{"compound": "HoThCo4", "space_group": "F-43m", "method": "DFT (r2SCAN)", "mass density [g/cm³]": 11.26, "energy relative to competing phases [meV/atom]": 59, "N(E_F) [per eV per atom]": 0.32}